crystal	symmetry	functional	formation energy per atom [eV per atom]	observed
AlTe3	Ibam, no. 72	r2SCAN+D4	-0.18	-
Zn7PdRu8Sb8	Fm-3m, no. 225	r2SCAN+rVV10	-0.24	-
Pb2Zr3Sc2B8	P-3m1, no. 164	DFT (r2SCAN)	-0.83	-
AcPdTl	P-62m	DFT (r2SCAN)	-0.72	-
NbTaTi2C4	R-3m, no. 166	DFT (r2SCAN)	-0.87	-
CuGa3As2Te2	P-4m2	r2SCAN+rVV10	-0.36	-
Ta2O5	C2/m	DFT (r2SCAN)	-3.08	Ta2O5 (β): formation enthalpy -489 kcal/mol (powder, 298.15 K, combustion bomb calorimetry)
SnHgCu2Te3Se	Cm, no. 8	r2SCAN+rVV10	-0.20	-
AlRu2As	P21, no. 4	DFT (r2SCAN)	-0.43	-
IrW	Pmma, no. 51	DFT (r2SCAN)	-0.20	-
AlInO3	R-3, no. 148	hybrid DFT (HSE06)	-2.33	-
HfHgSe2	P-3m1, no. 164	r2SCAN+rVV10	-1.10	-
double perovskite La2LiSbO6	-	hybrid DFT (HSE06)	-2.70	-
MnAl2O4 spinel	Fd-3m	r2SCAN+U	-3.02	formation enthalpy -2104.6 kJ/mol, or -3.116 eV/atom (298 K)
InCd4Hf4B6	P3m1, no. 156	DFT (r2SCAN)	-0.65	-
AgInGa14O24	P1	r2SCANh	-1.93	-
AcO4N	P-62c, no. 190	DFT (r2SCAN)	-1.80	-
CuAcAs2	I4/mmm, no. 139	r2SCAN+rVV10	-0.94	-
HgAg2GeTe4	P-42m, no. 111	r2SCAN+rVV10	-0.06	-
Li6NaRbSi8O20	P2/m, no. 10	r2SCAN+rVV10	-2.82	-
Au4CuCs	Cmmm, no. 65	DFT (r2SCAN)	-0.12	-
PtCdMgO4	P1, no. 1	DFT (r2SCAN)	-1.53	-
Al3Ga2InAs6	C222, no. 21	DFT (r2SCAN)	-0.52	-
tetragonal Mn2Sb	-	DFT (r2SCAN)	-0.17	formation enthalpy -7.8 kcal/mol (298 K)
MoSnTiO7	P21/m, no. 11	r2SCAN+rVV10	-2.36	-
V3Ba5O13	P63/m, no. 176	r2SCAN+U	-2.97	-
ZrHf3C3N	P63mc, no. 186	DFT (r2SCAN)	-1.28	-
SnGa4Ir2Ru	Pnn2, no. 34	DFT (r2SCAN)	-0.42	-
CuTe	P-3m1	DFT (r2SCAN)	-0.08	CuTe (Pmmn): formation enthalpy -6 kcal/mol (298 K)
OsCeSr2O6	P21/c, no. 14	DFT (r2SCAN)	-2.70	-
Ru2LaAsN	Cmcm, no. 63	DFT (r2SCAN)	-0.76	-
Zn8P12ON24	P-43m	DFT (r2SCAN)	-0.59	-